Formula; Symmetry; Case; Method; Remark; Result
H-terminated Ge(110) (one H per surface Ge atom); -; etch step (*Ge)(*GeH)2Ge(NH2) + HF(g) → (*Ge)(*GeH)GeF(NH2) + *GeH2 (HF breaking the Ge-Ge chain bond), 1.36 nm² cell; transition-state theory on RPBE//r²SCAN+rVV10; r2SCAN+rVV10 missed its lab check on barriers; "common logarithm of the rate in s⁻¹ per empty site for crossing the barrier from the gas at 1 Torr and 25 °C -29.8; common logarithm of the rate in s⁻¹ per empty site for crossing the barrier from the gas at 1 Torr and 250 °C -15.9; common logarithm of the rate in s⁻¹ per empty site for crossing the barrier from the gas at 1 Torr and 600 °C -8.4; log₁₀[k(25 °C)/s⁻¹] for reaction from the adsorbed complex -25.8; log₁₀[k(250 °C)/s⁻¹] for reaction from the adsorbed complex -9.3; log₁₀[k(600 °C)/s⁻¹] for reaction from the adsorbed complex -0.5"
amorphous gallium zinc oxide with an atomic Ga:Zn ratio of 1:2; -; "Zn atom (with a share of the trapped electrons; neighbours O at 1.99, 2.01 and 2.11 Å; nearest metal Zn at 2.53 Å; 1.3 Å from the defect) at an O vacancy (charge 0; the missing O was bonded to 1 Ga and 2 Zn; nearest metals Zn at 1.3 Å, Ga at 1.6 Å, Zn at 1.7 Å, Zn at 3.4 Å and Ga at 3.5 Å)"; HSE06 ΔSCF on r²SCAN geometries; "not checked against measurements; a learned potential made the glass"; ΔEB(Zn 2p) with respect to the pristine-film Zn average 0.11 eV
amorphous InGaZnO4 with a low mass density of 4.75 g cm⁻³; -; O atom (neighbours Ga at 1.83 Å (which has 4 O), Ga at 1.87 Å (4 O), Zn at 2.06 Å (4 O)), defect-free, quenched sample 5, 1 eV broadening, energy scale calibrated to ZnO's measured peak; LAK with a full core hole on r²SCAN geometries; "not checked against measurements; a learned potential made the glass"; "absolute height of the 1st of 2 peaks in the oxygen K-edge absorption spectrum 1.18 Mb; absolute height of the 2nd of 2 peaks in the oxygen K-edge absorption spectrum 0.60 Mb"
a parallel bilayer of MgBr2 on HfSe2 in AbC AbC stacking; -; sites lettered from the bottom, anions in capitals, strained to a common lattice; HSE06 on r²SCAN+rVV10 geometries; not checked against measurements; "absolute Γ-point VBM position (referenced to the vacuum above) -6.087 eV; contribution of layer 1 from the bottom to the valence band maximum 100 %; contribution of layer 2 from the bottom to the valence band maximum 0.00 %; E_CBM(M) − E_vac (top side) -4.707 eV; fraction of the CBM probability density in layer 1 from the bottom 100 %; fraction of the CBM probability density in layer 2 from the bottom 0.00 %"
adsorbate-free Ru(0001); -; "band of the antisymmetric W-F stretch of F bonded to Ru and W (the lower in wavenumber of 2 such; one mode per cell) at the reacting site after the step WF6 → WF5* + F*, 1.0 nm² cell"; r²SCAN+rVV10; "not checked against measurements; the product may have lower forms"; IR intensity per cell from the dynamic dipole normal to the surface 0.1 km/mol
monoclinic Ga2O3; -; Zr–Zn defect pair (Zr_Ga–Zn_Ga), charge +1, spin 1/2, on the Ga site with 4 O at a mean 1.84 Å and the Ga site with 6 O at a mean 2.00 Å, about C1 symmetry, nucleus: Zn with 4 O at 1.90 to 1.98 Å, part of the defect, 1.98 Å from the atom with the most spin; r²SCAN on HSE06 geometries; -; "CQ(⁶⁷Zn) 19.8 MHz; Voronoi spin population of the atom 0.009 electrons"
a-InGaZnO (In:Ga:Zn = 1:1:2); -; "Zn atom (bonded to 3 O and 1 H; to 4 O without the defect; 1.66 Å from the defect) at an O vacancy holding one H (charge -1; as H on metal; the missing O was bonded to 1 In, 1 Ga and 2 Zn; nearest metals In at 2.0 Å, Zn at 2.0 Å, Zn at 2.1 Å, Ga at 2.2 Å and Zn at 3.4 Å)"; DFT (r2SCAN); "not checked against measurements; a learned potential made the glass; metals trap two of the electrons, and in HSE06 such forms are almost never as stable as charge +1; without the cell's charged background, about 0.2 eV higher per unit of positive charge; with the core hole its sign may differ"; "initial-state ΔBE(Zn 1s) vs. the Zn mean in the defect-free film 0.50 eV; Zn 1s BE shift (initial state only, same atom, defective minus pristine) 0.31 eV"
Rh; Fm-3m; in shear on (001) along [110], other stresses relaxed; DFT (r2SCAN); past the first instability in r2SCAN; "lowest phonon frequency on a small supercell's q-grid at shear strain γ = 14% (zone-center acoustic modes omitted, negative for an unstable mode) -1.52 THz; lowest phonon frequency on a small supercell's q-grid at shear strain γ = 17.5% (zone-center acoustic modes omitted, negative for an unstable mode) -3.03 THz"
the gas-phase dissociative electron attachment e⁻ + PhNMe2 → Ph⁻ + NMe2; -; parent molecule: N,N-dimethylaniline; CCSD(T)//ωB97X-D3(BJ); not checked against measurements; thermochemical threshold Eth(0 K) 2.89 eV
germanium-silicon bond oxidation by an aqueous etchant of H2O2 plus HCl in the GeH3-SiH3 cluster used to model SiGe; -; 3 further explicit waters, etchant at 1 mol/L, its parts already together, one-step oxidation; PBE0-D3(BJ)/SMD//B3LYP-D4; this method missed its lab check; "G_rel of the reactant complex (RC) at 25 °C, with the infinitely separated reactants set to zero 30.9 kJ/mol; ΔGTS relative to separated reactants, Ge-O formation, Si-O formation, Ge-Si scission, O-O scission and transfer of 2 H, 25 °C 130.2 kJ/mol; G_rel of the product complex (25 °C, reference: infinitely separated reactants) -392.5 kJ/mol"
the gas-phase protolysis SnCl2 + HN(CH3)2 → Sn(N(CH3)2)Cl + HCl; -; -; ωB97M-V//ωB97X-D3(BJ); -; "heat of reaction ΔH at 298 K 72.6 kJ/mol; reaction Gibbs energy ΔrG at 100 °C and 1 bar 82.0 kJ/mol; reaction Gibbs energy ΔrG at 200 °C and 1 bar 84.4 kJ/mol; reaction Gibbs energy ΔrG at 300 °C and 1 bar 86.7 kJ/mol; reaction Gibbs energy ΔrG at 400 °C and 1 bar 88.8 kJ/mol"
TiB2; P6/mmm, hexagonal; vacancy-mediated Ir diffusion, on Ti's site, paired with a vacancy of Ti; PBEsol on r²SCAN geometries; "not checked against measurements; activation energies built on it missed their lab check"; "in-plane migration barrier, (001) plane 5.75 eV; upper bound on the migration barrier for three-dimensional diffusion 9.11 eV; maximum saddle-point energy of the dopant-moving jumps, with the lowest dopant–vacancy pair as zero 4.58 eV"
one iron atom adsorbed on the bare (0001) face of β-phase Si3N4; -; unreacted with the surface; r²SCAN+rVV10; "this method missed its lab check; the surface is metastable, as it has a lower form"; energy released on adsorbing a free atom from vacuum (positive if exothermic) 4.83 eV
HfO2 in the polar orthorhombic (Pca2₁) phase with anion-site C (1.56%) and compensating vacancies on 1.56% of the O sites; -; stress-free, Hf32CO62 cell; DFT-LDA; -; "mean static relative permittivity at constant strain 22.5; low-frequency dielectric constant along [100], the long axis, at constant strain 19.1; clamped static relative permittivity along b 25.0; ε33^S (static, polar axis c) 23.5"
adsorbate-free Co(0001); -; "Cl atom (in AlCl2; bonded to Al, and to 3 Co of the surface) of the adsorbed product of the step AlCl3 → AlCl2* + Cl*, coverage 1.19 per nm²"; PBEsol ΔSCF on r²SCAN+rVV10 geometries; "not checked against measurements; the product may have lower forms"; Cl 2p3/2 binding energy shift relative to Cl bonded to Al in gas-phase AlCl3 (work function of the adsorbate-free surface added) -2.32 eV
GaAs (F-43m) with B on 1.56% of the Ga sites (3.4×10²⁰ cm⁻³); -; periodic array of neutral dopants, at the undoped r2SCAN lattice, no spin-orbit coupling; TASK on r²SCAN geometries; not checked against measurements; "host-core-aligned shift of the valence band maximum (VBM) with doping 0.002 eV; retained spectral weight at the valence band maximum (VBM) 99 %; percentage contribution of boron to the valence band maximum (VBM) 0.2 %; CBM shift upon doping, with host-core alignment -0.080 eV; fraction of spectral weight preserved at the conduction band edge 89 %; projection of the CBM state onto B 2.6 %"
argutite (GeO2); -; Au at the Ge position, charge 0, spin 1/2, about C2h symmetry, nucleus: O with 2 Ge at 1.87 to 1.92 Å and 1 Au at 1.96 Å, 1.96 Å from the atom with the most spin, mean of 2 alike; r²SCAN on HSE06 geometries; -; "¹⁷O quadrupole coupling constant 10.3 MHz; Voronoi spin population of the atom 0.008 electrons"
fcc Al Σ5 (210)[001] symmetric tilt grain boundary with Si segregant; -; substituting for Al, 5.61 solute atoms per nm²; DFT (r2SCAN); the solute changed the boundary's structure; "minimum Si-Al distance 2.47 Å; grain boundary expansion relative to the clean boundary, measured along the boundary normal -0.37 Å"
WNi4; I4/m; (110) top surface, current in that plane and perpendicular to [001], single crystal with fully diffuse surfaces; r²SCAN + a Boltzmann size-effect model; "not checked against measurements; its bulk resistivity comes from a calculation that missed its lab check"; "resistivity of a 5 nm wide square wire at 295 K 67.0 μΩ cm; resistivity of a 10 nm wide square wire at 295 K 49.2 μΩ cm; resistivity of a 20 nm wide square wire at 295 K 40.4 μΩ cm"
wurtzite ZnO; P63mc; N on O's site next to a vacancy of Zn, net spin 2 μB at charge +1 and 1 μB at charge 0, in a metastable form at charge +1; HISS; one charge is never the lowest (negative U); "ΔQ (+1/0) 3.41 amu^½ Å; maximum displacement of any atom between the q = +1 and q = 0 geometries 0.20 Å"
TaSi2; P6_222, hexagonal; vacancy-mediated La diffusion, on Si's site, paired with a vacancy of Si; DFT (r2SCAN); -; "net atomic charge of La from Bader analysis, lowest-energy state 0.83 e; magnetic moment of La in the lowest-energy state 0 Bohr magnetons; ground-state relaxation volume 14.7 Å³; closest La-Ta contact in the lowest-energy structure 2.64 Å; closest La-Si contact in the lowest-energy structure 2.83 Å"
(101)-oriented alpha-cristobalite SiO2 with 4.9 Q3 Si-OH surface sites per nm²; -; band of the Si-O stretch of O bonded to In and Si (one mode per cell) at the reacting site after the step O-SiMe3* + InMe3 → O-InMe2* + SiMe4 (earlier: SiMe3(NMe2) binds at O-H and loses NMe2 as HNMe2), 1.6 nm² cell; rev-vdW-DF2; the product may have lower forms; mean bond length ⟨r⟩ of the stretching bonds 1.608 Å
added Ag atom in a-Ga2O3; -; charge +1, mean over cells; DFT (r2SCAN); a learned potential made the glass; "Bader charge on the silver (Ag) atom before migration 0.66 e; net magnetic moment (spin) before the hop 0.0 Bohr magnetons; first-neighbor distance of Ag at the starting point of the migration path 2.23 Å; E_strain(IS) of the amorphous host, migration 0.45 eV"
dimerized (100) face of Si0.5Ge0.5, each dimer carrying OH on its silicon atom and H on its germanium atom, with the OH groups zigzagging from side to side along the row; -; "F atom (bonded to Cl; accepting an H bond from O; one of 3 alike) of intact adsorbed ClF3, coverage 0.82 per nm²"; r²SCAN+rVV10; "one random arrangement of the alloy; at best metastable, as a reacted form is lower"; "bond length d(F-Cl) 1.81 Å; acceptor···H separation in the H bond accepted from O–H 1.77 Å; vertical offset Δz from the highest non-H atom of the pre-adsorption surface 1.4 Å"
the gas-phase dissociative ionization e⁻ + AlBr3(thf) → AlBr3⁺ + THF + 2 e⁻; -; thf: tetrahydrofuran; CCSD(T)//ωB97X-D3(BJ); not checked against measurements; thermochemical threshold Eth(0 K) 12.14 eV
Rh(C2H4)(ads) on (Al,Rh)-terminated RhAl(110) with AlCl(ads) already present at 5.9 nm⁻²; -; 1.01 nm² cell; rev-vdW-DF2; an adsorbed state may be short-lived; "Bader charge on the adsorbate (net) -1.82 e; adsorption-induced work function change -0.15 eV; harmonic ν_max of the adsorbate 3130 1/cm"
RuO2; P42/mnm; He trapped at a vacancy of O, He next to 3 Ru and 1 O; DFT (r2SCAN); "not checked against measurements; run without spin, though r2SCAN would give the crystal moments; it has a very soft mode at the vacancy, so its vibrations are rough"; Eb of interstitial He to the vacancy (with ZPE, Eb > 0 for attraction) 1.53 eV
HBr on clean GaSb(110); -; coverage 0.63 per nm², intact; r²SCAN+rVV10; at best metastable, as a reacted form is lower in r2SCAN+rVV10; "shortest Br_ads–Ga_surf bond distance 3.01 Å; largest Br-H bond length change upon adsorption 0.010 Å"
reaction Ni(acac)2* + H* → Ni(acac)* + Hacac* on Ni/Si-terminated NiSi(010) (axes b < a < c); -; Hacac: acetylacetone (enol), acac: acetylacetonate; RPBE//rev-vdW-DF2; "this method puts whole depositions too far uphill; may include a sideways shift of the top layer, which this method favours"; reaction energy relative to isolated adsorbed species, without coadsorbate interactions 0.55 eV
gaseous C2H3; -; name: vinyl radical; binary-encounter-Bethe (BEB) theory on G0W0 levels//ωB97X-D3(BJ); not checked against measurements; "total electron-impact ionization cross section at 10 eV 0.0150 Å²; total electron-impact ionization cross section at 12 eV 0.275 Å²; total electron-impact ionization cross section at 15 eV 0.809 Å²; total electron-impact ionization cross section at 20 eV 1.90 Å²; total electron-impact ionization cross section at 30 eV 3.59 Å²; total electron-impact ionization cross section at 50 eV 4.94 Å²"
a-InGaZnO (In:Ga:Zn = 3:2:1); -; 12 Zn atoms, defect-free, quenched sample 6; r²SCAN with semicore states; "such values missed their lab check; a learned potential made the glass"; "average magnitude of the ⁶⁷Zn quadrupole coupling constant C_Q over all Zn atoms 21.5 MHz; ⟨abs(C_Q)⟩ of ⁶⁷Zn over the 7 sites with 4 Zn–O bonds each 20.8 MHz; ⟨abs(C_Q)⟩ of ⁶⁷Zn over the 5 sites with 5 Zn–O bonds each 22.6 MHz"
hydroxylated rutile SnO2(110) with 4.7 terminal OH and 4.7 bridging OH per nm², with CF4 adsorbed; -; coverage 0.78 per nm², intact; HSE06-D3//r²SCAN+rVV10; "not checked against measurements; depends on the slab's thickness"; adsorbate binding energy Eb (more negative = stronger binding) -0.18 eV